Simulation summary

| crystal | system | theory | remark | switching barrier [meV per 10-atom cell] |
|---|---|---|---|---|
| CuAlP2Se6 monolayer, CuInP2S6 structure type | uniform polarization reversal at fixed lattice | DFT (LDA) | not checked against measurements | 1.43 |
| CuBiP2S6 monolayer, CuInP2S6 structure type | uniform polarization reversal at fixed lattice | r2SCAN+rVV10 | not checked against measurements | 186.65 |